When the reaction CH3CH* → CH3C* + H* on Cu(111) is calculated with r2SCAN+rVV10//rev-vdW-DF2 (remark: not checked against measurements), the Δ_rE for separately adsorbed species is 0.12 eV.

We ran rev-vdW-DF2//r2SCAN+rVV10 on the reaction HfCp(NMe2)3 → C11H22HfN3* + H* (by C-H scission; HfCp(NMe2)3 = (cyclopentadienyl)tris(dimethylamido)hafnium) at a full inhibitor layer of HCOOH (bound by HCOOH → CHO2* + ½ H2; 7.4 per nm²), less one molecule per cell, on clean tungsten (110) surface (1.48 nm² cell) (remark: not checked against measurements; a product has no bond to the surface, and might desorb) and found that its energy change of reaction from isolated reactants to adsorbed products is 0.00 eV.

We ran r2SCAN+rVV10//rev-vdW-DF2 on the reaction Rh(CH3CH(CH2)CH3)(PF3)2* → Rh(CH3C(CH2)CH3)(PF3)2* + H* on Al/Rh-terminated RhAl(110) (remark: this method puts whole depositions too far uphill; a bond is so stretched that an adsorbate may be little more than its pieces) and found that its Δ_rE for separately adsorbed species is -0.43 eV.

When the dissociation of adsorbed HCOOH into adsorbed COOH and H on Cl-precovered Mo(110) (8.9 Cl atoms per nm²) (1.12 nm² cell) is calculated with optB88-vdW//rev-vdW-DF2 (remark: not checked against measurements; the layer rearranges into a higher form than its reference, and a lower one may exist), the Δ_rE for separately adsorbed species is 0.34 eV.

We ran RPBE//rev-vdW-DF2 on the dissociation step *CH₃C(CH₃)NC(CH₃)N → *CH₃C(CH₃)N + *CH₃CN on the (100) facet of CoSi terminated by both Co and Si (remark: not checked against measurements) and found that its Δ_rE for separately adsorbed species is -0.57 eV.

We ran HSE06-D3(BJ)//r2SCAN+rVV10 on the reaction [C6H4N3]* + Ru(tmm)(CO)3 → [C6H4N3]Ru(tmm)(CO)2* + CO (Ru(tmm)(CO)3 = tricarbonyl(trimethylenemethane)ruthenium) at a full inhibitor layer of benzotriazole (bound by benzotriazole + OH* → C6H4N3* + H2O; 2.1 per nm²), less one molecule per cell, on amorphous SiO₂ with 4.1×10¹⁴ OH/cm² (1.45 nm² cell) (remark: not checked against measurements; one patch of a glass that a learned potential made; the reference layer relaxed to a lower form; the slab has a lower form) and found that its energy change of reaction from isolated reactants to adsorbed products is 0.68 eV and its net reaction energy with reactants and products at infinite separation is 0.85 eV.

We ran rev-vdW-DF2//r2SCAN+rVV10 on the etch step *IrO + *O → IrO2(g) (the Ir is an adatom, and takes O from the terrace) on Ir(111) with its terrace covered by 3.9 O per nm² (1.02 nm² cell) (remark: not checked against measurements; a structure isn't fully relaxed) and found that its reaction energy to the adsorbed product in its lowest form found is -0.23 eV.

When the surface reaction ScCl₃(ads) + Al(ads) → ScCl₂(ads) + AlCl(ads) on Al/Sc-terminated Al₃Sc(111) is calculated with RPBE//rev-vdW-DF2 (remark: this method puts whole depositions too far uphill), the Δ_rE for separately adsorbed species is 0.44 eV.